Computed values

Cs3ZnP2H (Cm)
functional: r²SCAN
density ρ: 3.05 g/cm^3
E_hull (compound itself excluded from the hull): 57 meV/atom
crystal binding energy relative to isolated atoms: 2.24 eV per atom

RuCoLi₄O₆ (C2)
functional: r²SCAN+U
density ρ: 4.63 g/cm^3
E_hull (compound itself excluded from the hull): 6 meV/atom

Co₃MgLi₄O₈ (R3̄m)
functional: r²SCAN+U
density ρ: 4.54 g/cm^3
E_hull (compound itself excluded from the hull): 21 meV/atom

AlInN₂ (Pmc2₁)
functional: r²SCAN
density ρ: 5.52 g/cm^3
crystal binding energy relative to isolated atoms: 4.72 eV per atom

CoRbO₂ (I4̄2d)
functional: r²SCAN
density ρ: 4.61 g/cm^3
E_hull (compound itself excluded from the hull): 8 meV/atom
crystal binding energy relative to isolated atoms: 4.22 eV per atom
observed: CoRbO2 (orthorhombic, Pbca): density 4.46 g/cm³ (powder, directly measured, not X-ray density)

Sn₃Zn₄ON₆ (I4̄m2)
functional: r²SCAN
density ρ: 6.45 g/cm^3
E_hull (compound itself excluded from the hull): 12 meV/atom
crystal binding energy relative to isolated atoms: 3.67 eV per atom

CoNiLaBaO₆ (R3̄)
functional: r²SCAN+U
density ρ: 6.69 g/cm^3
E_hull (compound itself excluded from the hull): 50 meV/atom

RuZnLaBaO₆ (P1)
functional: r²SCAN
density ρ: 6.99 g/cm^3
E_hull (compound itself excluded from the hull): 20 meV/atom
crystal binding energy relative to isolated atoms: 5.43 eV per atom